Simulation summary

Crystal	Space group	Case	Functional	Result
BaMnTeO6	P312	-	DFT (r2SCAN)	Λ at κ_cum/κ_L = 0.5 (r2SCAN phonon BTE, 300 K) 27.7 nm; relative weight of four-phonon processes in the scattering of heat-conducting phonons at 300 K (r2SCAN Boltzmann transport) 5.6 %
Ca2Cu7	R-3m	-	DFT (r2SCAN)	bulk modulus K 91 GPa
LaAl4	I4/mmm	-	DFT (r2SCAN)	volume 21 Å^3/atom
Tl2CeSe3	P21/m	-	hybrid DFT (HSE06)	computed min. direct gap 1.13 eV
CuAsTe	Pnma	-	rev-vdW-DF2	net magnetization 0.0 μB per atom
La2NiN	Cmcm	-	DFT (r2SCAN)	r.m.s. velocity on the Fermi surface 4.17 10⁵ m/s; plasma energy along the a direction 3.52 eV; b-axis plasma frequency 1.63 eV; ω_p,c 4.35 eV
SiSe	Cmc21	(010) surface	DFT (r2SCAN)	ionization energy 4.9 eV
(11-22) LaMnSbO6 surface	P312	-	DFT (r2SCAN)	surface energy γ 1.2 J/m2
(011) BaHgIn surface	Imm2	-	DFT (r2SCAN)	surface energy γ 0.5 J/m2
Sc2Zr3N4	P-3m1	-	Meep, on r2SCAN	extinction ratio of the wire grid at 365 nm 14.5 dB; pass-axis transmittance of the wire grid at 365 nm 70 %
K2Cu3Ge5O14	P-1	-	r2SCAN+U, with HSE06's ε∞	highest optical phonon frequency for q → 0 including the nonanalytic term 930 cm-1
LiBaSb	P63/mmc	-	r2SCAN+rVV10	G 26 GPa; E 62 GPa